{"compound": "antipolar Pbca Hf₀.₅Zr₀.₅O₂ (001) slab in vacuum (6 cation layers)", "system": "indexed on a 10.0 × 5.2 × 5.1 Å cell, Hf and Zr in alternate planes, with 2 × (O replaced by NH) on each face per 53 Å² cell", "method": "one-shot HSE06 on r²SCAN+rVV10 orbitals and geometries", "remark": "not checked against measurements; sensitive to the arrangement of H; the k-mesh can miss a band edge", "E_vac − E_VBM averaged over both surfaces [eV]": 7.15, "electron affinity averaged over both surfaces [eV]": 2.36, "calculated band gap Eg (counting any surface states) [eV]": 4.79}
{"compound": "substrate-free ZrO₂ film with a thickness of 6 cation layers, cut parallel to the (010) plane of the polar Pca21 crystal", "system": "polar axis c, with 4 H2O taken up on each face per 27 Å² cell", "method": "HSE06 on r²SCAN+rVV10 geometries", "remark": "not checked against measurements; some molecules are loosely bound and turn easily; sensitive to the arrangement of H; the k-mesh can miss a band edge", "E_vac − E_VBM averaged over both surfaces [eV]": 8.70, "electron affinity averaged over both surfaces [eV]": 3.08}